compound  symmetry  method  ⟨d⟩ from the Ru site to its 8 NNs [Å]
Ru1 Ta2 W2  C2/m, No. 12  DFT-r2SCAN  2.761
Ru1 Ta5  C2/m, No. 12  DFT-r2SCAN  2.776